First-principles data

Cu2GeMoO6 (P21/m) | r²SCAN | magnetic moment 0.00 μB per atom